Calculated properties

[PET-MAD-S 1.6 (machine-learned potential)] K2BiCPO7 (P2_1/m, monoclinic), uniaxially strained by +3% along [100]: ΔE vs. the undeformed cell = 1.656 meV per atom, uniaxial tensile stress (negative in compression) = 1.090 GPa
[PET-MAD-S 1.6+D3(BJ) (machine-learned potential)] TiGeO4 (P2_1/c, monoclinic), uniaxially strained by -4.5% along [100]: ΔE vs. the undeformed cell = 15.82 meV per atom, uniaxial tensile stress (negative in compression) = -11.33 GPa
[GGA-PBE] HfSiO4 (Cmmm, orthorhombic), biaxial ε_∥ = +2.4%, (001) plane: ΔE vs. the undeformed cell = 14.94 meV per atom, mean in-plane stress (negative in compression) = 9.336 GPa
[PET-MAD-S 1.6 (machine-learned potential)] PdAuSn8 (C222), +0.8% biaxial strain in the (010) plane: ΔE vs. the undeformed cell = 0.671 meV per atom, mean in-plane stress (negative in compression) = 0.547 GPa
[rigid-ion Morse (force field)] Sn3SiO8 (R-3), -1.5% biaxial strain in the (10-10) plane: ΔE vs. the undeformed cell = 6.619 meV per atom, mean in-plane stress (negative in compression) = -7.054 GPa
[MEAM (force field)] Pd, biaxial ε_∥ = +2%, (001) plane: ΔE vs. the undeformed cell = 4.679 meV per atom, mean in-plane stress (negative in compression) = 2.410 GPa
[GGA-PBEsol] Sn3C2Ge (P6_3mc, hexagonal), +3% (11-20) biaxial strain, out-of-plane dimension fixed (remark: doubtful): ΔE vs. the undeformed cell = 20.57 meV per atom
[EAM (force field)] Fe3Co3PtNi5 (Pm, monoclinic), uniaxially strained by +1.2% along [001]: ΔE vs. the undeformed cell = 0.546 meV per atom, uniaxial tensile stress (negative in compression) = 1.313 GPa
[GFN1-xTB (tight binding)] Ga3PAs2 (P3m1, trigonal), strained +0.75% in shear between [0001] and [1-100]: ΔE vs. the undeformed cell = 0.115 meV per atom, shear stress τ = 0.210 GPa
[MACE-MPA-0 (machine-learned potential)] ScTaO4 (Cmmm, orthorhombic), biaxial ε_∥ = -2%, (100) plane: ΔE vs. the undeformed cell = 14.42 meV per atom, mean in-plane stress (negative in compression) = -9.958 GPa
[GGA-PBEsol] MgZnO2 (C2/m), +2% uniaxial strain along [001], other dimensions held: ΔE vs. the undeformed cell = 3.297 meV per atom, uniaxial tensile stress (negative in compression) = 5.848 GPa
[GGA-PBEsol] LaYAl2O6 (Imm2, orthorhombic), uniaxially strained by -1.5% along [001]: ΔE vs. the undeformed cell = 2.663 meV per atom, uniaxial tensile stress (negative in compression) = -5.222 GPa
[PET-OMAD-S+D3(BJ) (machine-learned potential)] HfZrO4 (Cmmm, orthorhombic), +3% strain along the [001] axis, no transverse cell relaxation: ΔE vs. the undeformed cell = 15.18 meV per atom, uniaxial tensile stress (negative in compression) = 12.82 GPa
[PET-OMAD-S (machine-learned potential)] TaNbC2 (R-3m, rhombohedral), biaxial ε_∥ = +3.6%, (0001) plane: ΔE vs. the undeformed cell = 36.04 meV per atom, mean in-plane stress (negative in compression) = 15.02 GPa
[rev-vdW-DF2] SnGe4SSe4 (C2/m, monoclinic), biaxial ε_∥ = +0.5%, (001) plane: ΔE vs. the undeformed cell = 0.392 meV per atom, mean in-plane stress (negative in compression) = 0.542 GPa
[GGA-PBEsol] Ga3AlO6 (Cm, monoclinic), biaxial ε_∥ = +1.6%, (001) plane: ΔE vs. the undeformed cell = 5.358 meV per atom, mean in-plane stress (negative in compression) = 5.474 GPa
[GGA-PBE] NbP (I41md), -0.8% biaxial strain in the (100) plane: ΔE vs. the undeformed cell = 1.902 meV per atom, mean in-plane stress (negative in compression) = -2.381 GPa
[rVV10] Ge2TeSe (Pmc21), -1.2% biaxial strain in the (001) plane: ΔE vs. the undeformed cell = 1.730 meV per atom, mean in-plane stress (negative in compression) = -0.942 GPa
[PET-MAD-S 1.6 (machine-learned potential)] Ga5AsSb4 (R3m), -1% biaxial strain in the (10-10) plane: ΔE vs. the undeformed cell = 1.835 meV per atom, mean in-plane stress (negative in compression) = -1.095 GPa
[GGA-PBE] Cd2AsCl (P3m1), -1.2% biaxial strain in the (0001) plane: ΔE vs. the undeformed cell = 2.382 meV per atom, mean in-plane stress (negative in compression) = -0.940 GPa
[MEAM (force field)] FePt3 (P4/mmm, tetragonal), uniaxially strained by +1.6% along [001]: ΔE vs. the undeformed cell = 1.577 meV per atom, uniaxial tensile stress (negative in compression) = 2.282 GPa
[GFN1-xTB (tight binding)] W4SSe7 (P3m1), -2% biaxial strain in the (0001) plane: ΔE vs. the undeformed cell = 9.880 meV per atom, mean in-plane stress (negative in compression) = -4.437 GPa
[MACE-MPA-0 (machine-learned potential)] Cu5Zn (P-3m1, trigonal), biaxial ε_∥ = -1.2%, (11-20) plane: ΔE vs. the undeformed cell = 2.412 meV per atom, mean in-plane stress (negative in compression) = -2.612 GPa
[GGA-PBEsol] InGaAsSb (Pmm2), -1.5% biaxial strain in the (001) plane: ΔE vs. the undeformed cell = 3.298 meV per atom, mean in-plane stress (negative in compression) = -1.230 GPa
[SevenNet-l3i5 (machine-learned potential)] MgGeO3 (C2/m, monoclinic), biaxial ε_∥ = +3%, (001) plane: ΔE vs. the undeformed cell = 3.234 meV per atom, mean in-plane stress (negative in compression) = 1.704 GPa
[MACE-MPA-0 (machine-learned potential)] Pb3Ge13 (P3m1, trigonal), strained +0.75% in shear between [1-100] and [0001]: ΔE vs. the undeformed cell = 0.097 meV per atom, shear stress τ = 0.154 GPa
[GGA-PBE] MgSnZn2O4 (P-42m, tetragonal), uniaxially strained by -0.8% along [001]: ΔE vs. the undeformed cell = 0.167 meV per atom
[PET-OMat-S (machine-learned potential)] Au4PbGeP4 (Amm2, orthorhombic), biaxial ε_∥ = +2.25%, (010) plane: ΔE vs. the undeformed cell = 13.99 meV per atom, mean in-plane stress (negative in compression) = 4.512 GPa
[PBE+D3(BJ)] Ga2TeSe (R3m, rhombohedral), +2% (0001) biaxial strain, out-of-plane dimension fixed: ΔE vs. the undeformed cell = 6.002 meV per atom, mean in-plane stress (negative in compression) = 1.810 GPa
[PET-MAD-S 1.6 (machine-learned potential)] HgZn4S3Se2 (Cm), +2% biaxial strain in the (0001) plane, other dimensions held: ΔE vs. the undeformed cell = 7.691 meV per atom, mean in-plane stress (negative in compression) = 2.675 GPa
[SevenNet-l3i5 (machine-learned potential)] Ti2TaNbAl12 (Pmmm, orthorhombic), uniaxially strained by +1% along [100]: ΔE vs. the undeformed cell = 0.210 meV per atom, uniaxial tensile stress (negative in compression) = 0.426 GPa
[PET-MAD-S 1.6 (machine-learned potential)] In2GaAl2Sb5 (Cm), -4.5% biaxial strain in the (001) plane: ΔE vs. the undeformed cell = 32.05 meV per atom, mean in-plane stress (negative in compression) = -3.786 GPa